DFT results

| Crystal | Symmetry | Case | Functional | Remark | Result |
|---|---|---|---|---|---|
| monoclinic CaYIrZn | C2, monoclinic | - | HSEsol+SOC | - | density of states within about 0.4 eV of the Fermi energy 0.513 states/eV per atom |
| tetragonal calcium nickel nitride | P4_2/mmc, tetragonal | - | HSE06 | - | density of states within about 0.4 eV of the Fermi energy 0.365 states/eV per atom |
| tetragonal SnGe4C | I-4m2, tetragonal | substitutional arsenic impurity at the germanium site (next to 2 Ge and 2 Sn), 1 in 20 | r²SCAN-L | - | density of states within about 0.4 eV of the Fermi energy 0.172 states/eV per atom |
| 2H-tantalum disulfide | - | substitutional magnesium impurity at the tantalum site, 1 in 8 | HSE06+D3(BJ) | doubtful: the cells may differ in a second way, such as a distortion that only some of them made, so their differences needn't come from the stated change | density of states within about 0.4 eV of the Fermi energy 0.410 states/eV per atom |
| rhombohedral Rh2Co5 | R-3m, rhombohedral | substitutional iridium impurity at the cobalt site (site 1 of 3), 5% Ir | r2SCAN | - | density of states within about 0.4 eV of the Fermi energy 0.950 states/eV per atom; degree of spin polarisation around EF -59.66 %; net spin magnetization integrated over the cell 42.67 μB; maximum spin magnetic moment on a single atom 2.096 μB |
| trigonal Hf2Se3Te | P3m1, trigonal | neutral vacancy on the hafnium sublattice (site 3 of 4), 36-atom cell | r²SCAN+D3(BJ) | - | density of states within about 0.4 eV of the Fermi energy 0.099 states/eV per atom |
| tetragonal Sr5BiAs2 | I4/mcm, tetragonal | neutral vacancy on the strontium sublattice (4-fold site), 32-atom cell | optB88-vdW | - | density of states within about 0.4 eV of the Fermi energy 0.264 states/eV per atom |
| rhombohedral B3N2As | R32, rhombohedral | - | rVV10 | - | density of states within about 0.4 eV of the Fermi energy 0.006 states/eV per atom; Hill-averaged shear modulus GH 35.61 GPa; polycrystalline Young's modulus (Hill) 88.53 GPa; second-order elastic constant C11 316.4 GPa; second-order elastic constant C12 43.18 GPa; second-order elastic constant C13 8.95 GPa |
| rhombohedral Sr2PdZnAl6 | R-3, rhombohedral | substitutional indium impurity at the aluminum site, 1 in 24 | r2SCAN | - | density of states within about 0.4 eV of the Fermi energy 0.260 states/eV per atom |
| monoclinic Y3Ag2Si4 | C2/m, monoclinic | - | PBEsol | - | density of states within about 0.4 eV of the Fermi energy 0.377 states/eV per atom |
| orthorhombic NiSbO2 | C222_1, orthorhombic | neutral vacancy on the oxygen sublattice, 32-atom cell | r²SCAN+rVV10 | - | density of states within about 0.4 eV of the Fermi energy 0.161 states/eV per atom; degree of spin polarisation around EF -31.61 %; net spin magnetization integrated over the cell 6.79 μB; maximum spin magnetic moment on a single atom 1.122 μB |
| Ti7Al | Fm-3m | neutral Ti vacancy (next to 12 Ti), 32-atom cell | HSE06 | - | density of states within about 0.4 eV of the Fermi energy 0.951 states/eV per atom |
| trigonal Ta2Nb2W7Mo | P3m1, trigonal | substitutional hafnium impurity at the niobium site (14-fold site), 1 in 6 | r2SCAN | - | density of states within about 0.4 eV of the Fermi energy 0.497 states/eV per atom |
| tetragonal ZrMn2Pd9 | P4/mmm, tetragonal | neutral vacancy on the palladium sublattice (site 3 of 4), 24-atom cell | r2SCAN | - | density of states within about 0.4 eV of the Fermi energy 0.617 states/eV per atom; degree of spin polarisation around EF -3.71 %; net spin magnetization integrated over the cell 17.73 μB; maximum spin magnetic moment on a single atom 4.141 μB |
| hexagonal MgV4AlC2 | P-6m2, hexagonal | substitutional lead impurity at the aluminum site, 1 in 4 | r2SCAN | - | density of states within about 0.4 eV of the Fermi energy 0.639 states/eV per atom |
| monoclinic Sc2CoSi2 | C2/m, monoclinic | - | mBEEF | - | density of states within about 0.4 eV of the Fermi energy 0.647 states/eV per atom |
| V2MoCr | Fm-3m | neutral V vacancy, 32-atom cell | HSE06 | - | density of states within about 0.4 eV of the Fermi energy 0.685 states/eV per atom |
| cubic PtPS | P2_13, cubic | - | LDA | - | density of states within about 0.4 eV of the Fermi energy 0.489 states/eV per atom |
| NbCu2 | Immm | - | WC | - | density of states within about 0.4 eV of the Fermi energy 0.542 states/eV per atom |
| BaMn2Bi2 | I4/mmm | Se substituting for Bi, 1 in 10 | r2SCAN | not the ground state | density of states within about 0.4 eV of the Fermi energy 0.481 states/eV per atom; degree of spin polarisation around EF -43.90 %; net spin magnetization integrated over the cell 46.94 μB; maximum spin magnetic moment on a single atom 4.522 μB |
| tetragonal Sc5CuZn4 | P4/mmm, tetragonal | - | r2SCAN | - | density of states within about 0.4 eV of the Fermi energy 0.739 states/eV per atom |
| tetragonal In2ScAg2Pd | I4/mmm, tetragonal | - | PBEsol | - | density of states within about 0.4 eV of the Fermi energy 0.302 states/eV per atom; mixing enthalpy with respect to P4/mmm In2ScPd3 and P4/mmm In2ScAg3 -15.84 meV per atom |
| orthorhombic Ta5AlSi2 | Fmmm, orthorhombic | substitutional lead impurity at the aluminum site, 1 in 4 | PBEsol | - | density of states within about 0.4 eV of the Fermi energy 0.306 states/eV per atom |
| hexagonal MoPt5 | P-62m, hexagonal | neutral vacancy on the platinum sublattice (next to 3 Mo and 9 Pt), 36-atom cell | r2SCAN | - | density of states within about 0.4 eV of the Fermi energy 0.973 states/eV per atom |
| cubic Ag7In | Fm-3m, cubic | - | HSE06 | - | density of states within about 0.4 eV of the Fermi energy 0.195 states/eV per atom |
| triclinic Sc3S4 | P-1, triclinic | substitutional phosphorus impurity at the sulfur site (4-fold site), 1 in 16 | r²SCAN+D3(BJ)-ATM | - | density of states within about 0.4 eV of the Fermi energy 0.261 states/eV per atom |
| monoclinic InAl3B4As8 | Cm, monoclinic | substitutional carbon impurity at the arsenic site (site 7 of 8), 1 in 24 | r²SCAN+SOC | - | density of states within about 0.4 eV of the Fermi energy 0.084 states/eV per atom |
| 6R-tantalum diselenide | R3m, rhombohedral | substitutional yttrium impurity at the tantalum site (site 1 of 2), 1 in 8 | rVV10 | doubtful: the cells may differ in a second way, such as a distortion that only some of them made, so their differences needn't come from the stated change | density of states within about 0.4 eV of the Fermi energy 0.495 states/eV per atom |
| cubic Fe2CoSn | F-43m, cubic | neutral tin antisite on the cobalt site, 32-atom cell | PBEsol | - | density of states within about 0.4 eV of the Fermi energy 0.712 states/eV per atom; degree of spin polarisation around EF -27.02 %; net spin magnetization integrated over the cell 41.62 μB; maximum spin magnetic moment on a single atom 2.744 μB |
| TaMo7N8 | Cm | neutral Mo vacancy (site 3 of 5), 32-atom cell | PBEsol | - | density of states within about 0.4 eV of the Fermi energy 0.423 states/eV per atom |
| orthorhombic Ti4N | Cmmm, orthorhombic | substitutional arsenic impurity at the nitrogen site, 1 in 6 | r²SCAN+D3(BJ)-ATM | - | density of states within about 0.4 eV of the Fermi energy 0.792 states/eV per atom |
| monoclinic TaNb10 | C2/m, monoclinic | - | PBEsol | - | density of states within about 0.4 eV of the Fermi energy 1.385 states/eV per atom; Hill-averaged shear modulus GH 31.55 GPa; polycrystalline Young's modulus (Hill) 89.57 GPa; polycrystalline Poisson's ratio ν (Hill average) 0.419; longitudinal acoustic velocity (polycrystalline average) 4.875 km/s; aggregate shear-wave velocity VS 1.817 km/s |